Simulation summary

| formula | space group | case | functional | a-axis lattice constant [Å] | c-axis length [Å] | theoretical density [g/cm3] | ⟨dNN⟩ [Å] | distance from aluminum to the closest atom in its first coordination shell [Å] | longest Al bond length in the first coordination shell [Å] |
|---|---|---|---|---|---|---|---|---|---|
| tetragonal Co₂Al₃ | I4/mmm, tetragonal | at 1.5 gigapascals | GGA-PBEsol | 2.922 | 14.05 | 5.505 | 2.427 | 2.406 | 2.946 |